Crystal  Space group  System  Method  Remark  Result
rhombohedral bismuth telluride  -  silicon substituting for bismuth (Si_Bi), chemical potentials referenced to the elemental phases  rev-vdW-DF2 with HSE06 band edges  not checked against measurements  defect formation energy at mid-gap 1.08 eV; defect charge state q (EF at midgap) -1 e
arsenic triselenide  C2/m  interstitial gold (Au_i), chemical potentials referenced to the elemental phases  rev-vdW-DF2 with HSE06 band edges  a lower state may be missing; not checked against measurements  defect formation energy at mid-gap 1.19 eV; defect charge state q (EF at midgap) 1 e
magnesium aluminate spinel  -  cerium substituting for aluminum (Ce_Al), chemical potentials referenced to the elemental phases  rev-vdW-DF2 with HSE06 band edges  not converged with the cell's size; not checked against measurements  defect formation energy at mid-gap 2.40 eV; defect charge state q (EF at midgap) 1 e
rhombohedral YOF  R-3m  interstitial Ar, with the pure elements as reservoirs  HSE06  a lower state may be missing; not checked against measurements  defect formation energy at mid-gap 4.86 eV; defect charge state q (EF at midgap) 0.00 e; defect formation energy ΔHD,q (q = +1, EF = EV) 4.29 eV; defect formation energy ΔHD,q (q = 0, EF = EV) 4.86 eV; defect formation energy ΔHD,q (q = -2, EF = EV) 17.77 eV
AlSb  F-43m  Sc on Al's site, with the pure elements as reservoirs  rev-vdW-DF2 with HSE06 band edges  not checked against measurements  defect formation energy at mid-gap -0.04 eV; defect charge state q (EF at midgap) 0.00 e
InAl7N8  Cm  cerium substituting for aluminum (Ce_Al), ordered-alloy cell, site 2a, N coordination number 4, mean distance to these N atoms 1.91 Å, with elemental reference states as the atomic chemical potentials  rev-vdW-DF2 with HSE06 band edges  not converged with the cell's size; not checked against measurements  defect formation energy at mid-gap 2.19 eV; defect charge state q (EF at midgap) 1 e
rock-salt lead sulfide  -  phosphorus substituting for lead (P_Pb), chemical potentials referenced to the elemental phases  HSE06  not checked against measurements  defect formation energy at mid-gap 1.58 eV; defect charge state q (EF at midgap) 1 e; defect formation energy ΔHD,q (q = +1, EF = EV) 1.18 eV
Al8SbAs7  F-43m  iron substituting for aluminum (Fe_Al), ordered alloy, 16e, first shell of 3 As and 1 Sb at 2.49 Å on average, atoms exchanged with elemental reservoirs  r2SCAN with HSE06 band edges  not checked against measurements  defect formation energy at mid-gap 1.88 eV; defect charge state q (EF at midgap) 0.00 e
rhombohedral Sb2Te3  R-3m  Pt on Sb's site, with the pure elements as reservoirs  rev-vdW-DF2 with HSE06 band edges  an unsure finite-size correction; a lower state may be missing; not checked against measurements  defect formation energy at mid-gap 0.34 eV; defect charge state q (EF at midgap) -1 e
rhombohedral barium titanate  R3m  antimony substituting for titanium (Sb_Ti), chemical potentials referenced to the elemental phases  HSE06  a hybrid suits this metal reservoir poorly; not checked against measurements  defect formation energy at mid-gap 5.17 eV; defect charge state q (EF at midgap) 1 e; defect formation energy ΔHD,q (q = +1, EF = EV) 3.09 eV; defect formation energy ΔHD,q (q = 0, EF = EV) 6.59 eV
rutile germanium dioxide  P4_2/mnm  ruthenium substituting for germanium (Ru_Ge), chemical potentials referenced to the elemental phases  rev-vdW-DF2 with HSE06 band edges  not checked against measurements  defect formation energy at mid-gap 2.48 eV; defect charge state q (EF at midgap) 0.00 e
zinc-blende ZnS  F-43m  Ge on Zn's site, with the pure elements as reservoirs  rev-vdW-DF2 with HSE06 band edges  not checked against measurements  defect formation energy at mid-gap 2.28 eV; defect charge state q (EF at midgap) 0.00 e